Calculated properties

Calculations on In (Pm-3m) with DFT-PBEsol yield an electronic density of states at the Fermi level N(EF) of 0.542 states/eV per atom, an elastic modulus C11 of 90.24 GPa, an elastic modulus C12 of 16.72 GPa and an elastic modulus C44 of -5.54 GPa.